First-principles data

gas-phase dissociative electron attachment e⁻ + MgCp(OSiMe3) → Mg(OSiMe3) + Cp⁻; PBE0-D3(BJ)//ωB97X-D3(BJ) (remark: not checked against measurements); thermochemical threshold at 0 K 1.70 eV
AlH2Cp adsorbed on Al/Ru-terminated RuAl(110); optB88-vdW//rev-vdW-DF2 (remark: the same calculation in rev-vdW-DF2 missed its lab check on binding energies; an adsorbate's ring lies on the surface, and has nearly left its metal); harmonic ΔG_ads at 200 °C, 10 Pa -2.61 eV; harmonic ΔG_ads at 300 °C, 10 Pa -2.31 eV; harmonic ΔG_ads at 400 °C, 10 Pa -2.02 eV